acetic acid adsorbed on GaN(0001), with three Cl for every four top Ga atoms, not dissociated, surface concentration 0.95E14 cm-2 / r²SCAN+rVV10 (remark: the slab has an unscreened polarization field; a bond of the surface opens) / shortest bond from adsorbate O to surface Ga 1.88 Å / shortest hydrogen bond (O-H···Cl, from the adsorbate's H to the acceptor) 1.96 Å / largest change in C-O bond length on adsorption -0.070 Å / largest change in O-H bond length on adsorption 0.031 Å / largest change in C-C bond length on adsorption -0.013 Å